Calculated properties

Calculations on neutral V_As (site 2 of 5) in Al5GaPAs5 (Pmm2) (supercell size: 24 atoms, reference: pure elements) with LDA (remark: doubtful: it includes the strain energy of another functional's geometry) yield a defect formation energy of 3.61 eV.

Calculations on BaScIrO6 (P312) with HSE06 yield a density of states within about 0.4 eV of the Fermi level of 0.251 states/eV per atom, a spin polarisation near the Fermi level of 99.98 % and a largest spin moment on one atom of 0.991 μB.

With r2SCAN+D4, we obtain for a neutral P vacancy in BSiPN4 (R3) (49-atom cell) a net spin moment of the cell of 1 μB and a largest spin moment on one atom of 0.167 μB.

With PBEsol, we obtain for Cu_Fe in D019 GaFe3 (sublattice concentration 1/18) a substitution energy of 0.29 eV.

With r2SCAN, we obtain for Ge_Co in GaCoCr2O6 (R3) (sublattice concentration 1/4) (remark: doubtful: the cells may be in different spin or electronic states, so their differences needn't come from the stated change) a net spin moment of the cell of 31 μB and a largest spin moment on one atom of 2.525 μB.

With HISS, we obtain for ScLaB2O6 (R-3) a theoretical widest gap near the Fermi level of 7.619 eV and a theoretical gap between filled and empty levels of 7.619 eV.

Calculations on the (11-20) surface plane of Al4AsSb3 (P3m1) (10.6 Å thin film) with PBEsol yield an electron affinity of 3.98 eV.

Calculations on the (110) surface plane of CsCl-type PdCa (Pm-3m) (14.7 Å thin film) with PBEsol yield a density of states within about 0.2 eV of the Fermi level of 0.398 states/eV per atom.

Calculations on Ni4Pt3Fe (Immm) with r2SCAN+rVV10 (remark: doubtful: it includes the strain energy of another functional's geometry) yield an energy of formation of -0.17 eV per atom.

With sX-LDA, we obtain for InGa4PAs4 (Imm2) a theoretical smallest direct gap of 0.929 eV.

Calculations on Zn4Cd2Mg6Te3S9 (Pm) with PBEsol yield a density of 3.758 g/cm³, a mean distance to the nearest neighbour of 2.449 Å, a lattice constant a of 7.024 Å, a lattice constant b of 4.076 Å, a lattice constant c of 20.24 Å and a β of the conventional cell of 96.34 °.

With r2SCAN+rVV10, we obtain for the (11-20) surface plane of Al3CoRhRu (P3m1) (8.3 Å thin film) a work function of 4.85 eV.